DFT results

Li4PmHo3Se8 in R-3m was studied in r²SCAN, where its average electron effective mass equals 0.49 m0. Within r2SCAN+rVV10, Cs6H5F in C2/m is found to have an average electron effective mass of 0.57 m0. Na3Mg2UTe6 in C2/m was studied in r2SCAN+rVV10, where its average electron effective mass equals 4.70 m0. Ta3SIBr6 in P3m1 was studied in r2SCAN+rVV10, where its average electron effective mass equals 3.10 m0. Cs2NiAuBr6 in I4/mmm was studied in r2SCAN+U+rVV10, where its average electron effective mass equals 1.70 m0. Within r2SCAN+rVV10, RbScGa2Cl6 in R3 is found to have an average electron effective mass of 8.70 m0. Within r2SCAN+rVV10, Ca5GaBr5 in C2/m is found to have an average electron effective mass of 0.49 m0. Within r2SCAN+rVV10, Tl3Y3HfS8 in R-3m is found to have an average electron effective mass of 0.64 m0. NiMoO(PO4)2 in Pnma was studied in r2SCAN+U, where its average electron effective mass equals 4.30 m0. YFeO4 in I41/amd was studied in r2SCAN+U, where its average electron effective mass equals 1.90 m0. Ag2PS3 in P21/c was studied in r²SCAN, where its average electron effective mass equals 1.70 m0. Within r²SCAN, RbBa(CO3)F in P-6m2 is found to have an average electron effective mass of 0.59 m0.